Simulation summary

formula; symmetry; system; functional; remark; surface energy [J/m²]; measured
OsScW (1 2 1); Imma; -; r2SCAN meta-GGA; -; 2.6; -
Cu3Ge2Nb2O12 (1 1 2); C2/m; -; r2SCAN+U; perhaps lowered by a distortion; 1.3; -
Bi2Co2ScV (0 0 1); I-42d; non-spin-polarized; r2SCAN meta-GGA; may be polar; 1.6; -
K2PPt8 (1 6 0); Amm2; -; DFT (PBEsol); -; 1.2; -
6H-CSi (10-11); P6_3mc; -; r2SCAN meta-GGA; may be polar; 3.5; CSi (hexagonal, P63mc): mean surface energy = 3 J/m²
SrZr2ON2; P-3m1; (0001) surface; r2SCAN meta-GGA; -; 1.0; -
GeO4Ti (1 1 0); Cmmm; -; r2SCAN meta-GGA; -; 1.1; -
BiSc5Te4 (0 1 0); Immm; -; r2SCAN+rVV10; -; 0.6; -
Zr5Pt2In4; Pnma; (301) surface; r2SCAN meta-GGA; -; 1.5; -
O3W (0 1 0); P2_1/c; -; r2SCAN+U+rVV10; -; 1.2; -
GeHgTe (01-11); P3m1; -; r2SCAN+rVV10; -; 0.4; -
Ca3Mg5F16; P2/c; (411) surface; r2SCAN+rVV10; -; 0.8; -
SrRhGe3; P4/nmm; (001) surface; r2SCAN meta-GGA; -; 0.6; -
CTi3 (10-14); P-6m2; -; DFT (PBEsol); -; 2.4; -
A15 GeNb3 (2 1 0); -; -; r2SCAN meta-GGA; -; 2.1; -
Al3Co4LuY4 (1 0 1); Pm; -; r2SCAN meta-GGA; -; 1.1; -